Calculated properties

- a free-standing (100) film of 8 cation layers cut from tetragonal (P42/nmc) ZrO2, indexed on a 3.6 × 3.6 × 5.2 Å cell, with 1 NH3 taken up on each face per 37 Å² cell: r2SCAN+rVV10 (remark: not checked against measurements) energy of the crystal that it was cut from relative to the bulk monoclinic (P21/c) phase 60.9 meV per cation
- freestanding Hf0.5Zr0.5O2 membrane with (011) faces and 8 cation layers, derived from the polar oIII polymorph (Pca2_1), bulk P ∥ c, alternating Hf/Zr planes, unpassivated, faces labeled by P as cut: r2SCAN+rVV10 (remark: not checked against measurements) energy of the crystal that it was cut from relative to the bulk monoclinic (P21/c) phase 38.7 meV per cation
- a free-standing (112) film of 8 cation layers cut from tetragonal (P42/nmc) HfO2, indexed on a 3.6 × 3.6 × 5.2 Å cell, 1×2 cell, bare: r2SCAN on r2SCAN+rVV10 geometries (remark: not checked against measurements) energy of the crystal that it was cut from relative to the bulk monoclinic (P21/c) phase 147.5 meV per cation